Compound & Space group & Theory & Result \\
\hline
Ti4CBi2 & I4/mmm & r2SCAN meta-GGA & volume 18.7 Å3/atom \\
V16SiC4 & C2/m & r2SCAN meta-GGA & ⟨V_Bader⟩(V) 11.3 Å^3; ⟨V_Bader⟩(Si) 16.6 Å^3; ⟨V_Bader⟩(C) 10.8 Å^3 \\
Ca-Au-Bi compound Ca5Au4Bi & P4/mmm & r2SCAN meta-GGA & wavelength of the reflectance dip 420 nm; dip reflectance 35 % \\
CsNbO9S2 & Pnma & r²SCAN + spin-orbit coupling & spin splitting ΔE_VB 0.00 meV; spin-splitting coefficient α_VB 0.00 eV Å; conduction-band spin splitting 0.00 meV; conduction-band spin-splitting constant α 0.00 eV Å \\